Calculated properties

Sr2Ni3 (Immm), (100)-oriented surface, 8.4 Å slab by BLYP => E_surf 1.0 J/m2
In7HgP4As4 (P1), middle dopant pair by r2SCAN+D3(BJ) => computed largest eigenvalue gap in the neighborhood of the Fermi level 0.444 eV, computed ε(lowest unoccupied) − ε(highest occupied) 0.000 eV
ZrSnSe4 (I-4), point defect Ga_Sn, 1 out of 5 by HSE06 hybrid DFT => energy of substitution 0.9 eV
Pb7S5Se2 (C2/m), point defect Sn_Pb (site 1 of 4), 1 out of 21 by HSE06 hybrid DFT (remark: doubtful: it includes the strain energy of another functional's geometry) => energy of substitution 0.5 eV
RuAgCu2 (P3m1), (11-20) surface, 5.3 Å film by HSE06 hybrid DFT => electronic density of states near the Fermi level (within about 0.2 eV) 0.380 states/eV per atom, spin polarization near the Fermi level -1.02 %, maximum atom-resolved spin moment 0.740 μ_B
Ti3Ga2N (P4132), (001) surface, 8.5 Å film by r2SCAN+rVV10 (remark: doubtful: it includes the strain energy of another functional's geometry) => E_surf 2.4 J/m2
Ru2Co2NiAl5, (11-20) film, about 8 Å thick (on the ordered crystal's own axes) by vdW-DF3-opt1 => electronic density of states near the Fermi level (within about 0.2 eV) 0.703 states/eV per atom
Ge2SeTe (Pmc2_1), 2D sheet, 3-layer-thick film by SCAN (remark: doubtful: the cells may differ in a second way, such as a distortion that only some of them made, so their differences needn't come from the stated change) => EA 4.0 eV